We ran r2SCAN+rVV10 on Zr2PON [P63mc] and found that its volumetric mass density is 5.62 g/cm³, its energy above the convex hull of competing phases is 14 meV atom⁻¹ and its E_coh is 6.91 eV per atom.
When ordered Sr0.5Ca0.5SiF6 [P-42m] is calculated with DFT (r2SCAN), the volumetric mass density is 3.59 g/cm³, the energy above the convex hull of competing phases is 32 meV atom⁻¹ and the E_coh is 5.21 eV per atom.
When Hf3P2S3 [P3m1] is calculated with r2SCAN+rVV10, the volumetric mass density is 7.00 g/cm³, the energy above the convex hull of competing phases is 57 meV atom⁻¹, the E_coh is 6.08 eV per atom and the Fermi-level density of states is 0.20 per eV per atom.
When Ba3SrO3 [P4/nmm] is calculated with DFT (r2SCAN), the volumetric mass density is 4.71 g/cm³, the energy above the convex hull of competing phases is 41 meV atom⁻¹, the E_coh is 4.74 eV per atom and the Fermi-level density of states is 0.18 per eV per atom.
When Al2W3N6 [Cm] is calculated with DFT (r2SCAN), the volumetric mass density is 10.67 g/cm³ and the E_coh is 6.39 eV per atom.
When BeSn2N2 [P63/mmc] is calculated with r2SCAN+rVV10, the volumetric mass density is 5.06 g/cm³, the energy above the convex hull of competing phases is 341 meV atom⁻¹ and the E_coh is 4.17 eV per atom.
We ran DFT (r2SCAN) on HgMnF4 [I41md] and found that its volumetric mass density is 6.26 g/cm³, its energy above the convex hull of competing phases is 123 meV atom⁻¹ and its E_coh is 3.43 eV per atom.
We ran DFT (r2SCAN) on LiO2 [Fdd2] (no spin) and found that its volumetric mass density is 2.52 g/cm³ and its E_coh is 3.36 eV per atom.
When MoNSeO7 [P-1] is calculated with r2SCAN+rVV10, the volumetric mass density is 3.54 g/cm³, the energy above the convex hull of competing phases is 33 meV atom⁻¹ and the E_coh is 4.44 eV per atom.
When VCo2Ir [P4/mmm] is calculated with DFT (r2SCAN), the volumetric mass density is 12.45 g/cm³, the energy above the convex hull of competing phases is 79 meV atom⁻¹, the E_coh is 5.54 eV per atom and the Fermi-level density of states is 0.64 per eV per atom.
We ran r2SCAN+U+rVV10 on Sr3Co2O5(OH)2·2H2O [C2] and found that its volumetric mass density is 4.17 g/cm³ and its energy above the convex hull of competing phases is 80 meV atom⁻¹.
We ran DFT (r2SCAN) on InGaO [Pbca] and found that its volumetric mass density is 5.85 g/cm³, its E_coh is 3.83 eV per atom and its Fermi-level density of states is 0.09 per eV per atom.
We ran DFT (r2SCAN) on PdZn11 [P63/mmc] and found that its volumetric mass density is 8.17 g/cm³, its energy above the convex hull of competing phases is 0 meV atom⁻¹, its E_coh is 1.82 eV per atom and its Fermi-level density of states is 0.17 per eV per atom.
When YBO3 [P21] is calculated with DFT (r2SCAN), the volumetric mass density is 4.65 g/cm³, the energy above the convex hull of competing phases is 107 meV atom⁻¹ and the E_coh is 7.04 eV per atom.
We ran DFT (r2SCAN) on MnFeAl2 [I4/mmm] and found that its volumetric mass density is 5.11 g/cm³, its energy above the convex hull of competing phases is -7 meV atom⁻¹, its E_coh is 4.06 eV per atom and its Fermi-level density of states is 0.47 per eV per atom.
When CaLa2MoO6 [P21/c] is calculated with DFT (r2SCAN), the volumetric mass density is 6.06 g/cm³, the energy above the convex hull of competing phases is 44 meV atom⁻¹ and the E_coh is 6.41 eV per atom.